First-principles data

When the neutral point defect V_K in tetragonal KCdSb (P4/nmm) (48-site supercell) is calculated with PBEsol, the theoretical gap between filled and empty levels is 0.000 eV. When monoclinic LuInGaAlO6 (Cm) is calculated with PBE+D3(BJ) (remark: doubtful: it includes the strain energy of another functional's geometry), the energy of mixing from In2GaAlO6 and Lu2GaAlO6 in the Cm structure is -1.940 meV/atom.